First-principles data

Within PBEsol+D3(BJ), a (100)-oriented surface of Al2 As1 P1 (Pmn21) (9.8-Å-thick slab) is found to have an E_vac − E_VBM of 5.51 eV.
Within r2SCAN+D3(BJ), a (10-10)-oriented surface of Ba2 F1 N1 (R-3m) (3.4-Å-thick slab) is found to have an E_vac − E_VBM of 1.49 eV.
Within hybrid DFT (HSE06), a 2D sheet of Pt1 S6 Sn1 Zr1 (Cm) (1 layer thick) is found to have an E_vac − E_VBM of 7.02 eV.
Within hybrid DFT (HSE06), a (11-20)-oriented surface of Br6 Mg1 Rb1 Sb1 (P312) (7.1-Å-thick slab) is found to have an E_vac − E_VBM of 7.58 eV.
A (100)-oriented film of Cd1 Pb4 Te5 (≈8-Å-thick layer, film plane {322} in the underlying cubic frame, outermost Te exchanged for S) was studied in DFT (r2SCAN), where its E_vac − E_VBM equals 4.71 eV.
A (100)-oriented surface of Cs1 Cu1 S1 (Cmcm) (10.5-Å-thick slab) was studied in optPBE-vdW, where its E_vac − E_VBM equals 2.44 eV.
Within DFT-PBEsol, a (10-10)-oriented surface of Br3 Fr1 Rb2 (P-3m1) (12.8-Å-thick slab) is found to have an E_vac − E_VBM of 4.85 eV.
Within hybrid DFT (HSE06), a (11-20)-oriented surface of Cd1 Mg1 Te4 Zn2 (P3m1) (8.8-Å-thick slab) is found to have an E_vac − E_VBM of 6.06 eV.
A (010)-oriented surface of BaMnF4 (barium manganese fluoride) (Cmc21) (15.1-Å-thick slab) was studied in r2SCAN+rVV10 (remark: not the ground state), where its E_vac − E_VBM equals 4.25 eV.
Within DFT (r2SCAN), a (100)-oriented surface of As3 Ga3 In2 Sb2 (Imm2) (4.2-Å-thick slab) is found to have an E_vac − E_VBM of 5.21 eV.
A sheet of Hf3Zr2S9Te (Cm) (1 layer) was studied in TM (remark: doubtful), where its E_vac − E_VBM equals 5.31 eV.
Within hybrid DFT (HSE06), the (110) surface of wolframite-type ScTaO4 (P2/c) (7.3 Å film) is found to have an E_vac − E_VBM of 7.72 eV.
A (110)-oriented surface of As3 In6 P2 Sb1 (P2/m) (3.4-Å-thick slab) was studied in DFT (LDA), where its E_vac − E_VBM equals 4.77 eV.
Within HSEsol, a (010)-oriented surface of C1 Ge2 Si5 (Cm) (3.7-Å-thick slab) is found to have an E_vac − E_VBM of 5.04 eV.
A sheet of InGa2Te3 was studied in DFT (r2SCAN), where its E_vac − E_VBM equals 5.29 eV.
Within DFT (r2SCAN), a (100)-oriented surface of H4 K2 Pt1 (P42/mnm) (13.9-Å-thick slab) is found to have an E_vac − E_VBM of 4.94 eV.
A (010)-oriented surface of Ag1 In1 Mg1 Se3 (Cm) (6.4-Å-thick slab) was studied in DFT (r2SCAN), where its E_vac − E_VBM equals 5.72 eV.
Within HISS+SOC, a (11-20)-oriented surface of Al1 Ga1 P2 (R-3m) (9.6-Å-thick slab) is found to have an E_vac − E_VBM of 5.78 eV.
Within TM, the (110) surface of Cs2Hg3Ge2S8 (P-1) (8.0 Å film) is found to have an E_vac − E_VBM of 5.62 eV.
A (100)-oriented surface of CaHfS3 (calcium hafnium sulfide) (Pnma) (3.5-Å-thick slab) was studied in DFT (r2SCAN), where its E_vac − E_VBM equals 5.44 eV.
The (001) surface of AgBS2 (C2/c) (6.9 Å film) was studied in HSEsol, where its E_vac − E_VBM equals 6.79 eV.
Within DFT-PBEsol, the (11-20) surface of RbScTe2 (R-3m) (6.4 Å film) is found to have an E_vac − E_VBM of 4.05 eV.
A (010)-oriented surface of Al3 As1 B1 P3 (Pmm2) (9.3-Å-thick slab) was studied in DFT (r2SCAN), where its E_vac − E_VBM equals 5.19 eV.
Within TM, a (100)-oriented surface of orthorhombic LuGaO3 (11.0-Å-thick slab) is found to have an E_vac − E_VBM of 6.25 eV.